DFT results

formula & space group & case & theory & result \\
\hline
AuAg & C2/m & - & HSEsol & density of states within about 0.4 eV of the Fermi level 0.214 states/eV per atom \\
BaSrCdAs$_{2}$ & Cmc2$_{1}$ & under biaxial strain of -1% in the (001) plane & PET-OMat-S (machine-learned potential) & lowest optical phonon at the zone centre (negative if imaginary) 59.35 cm⁻¹ \\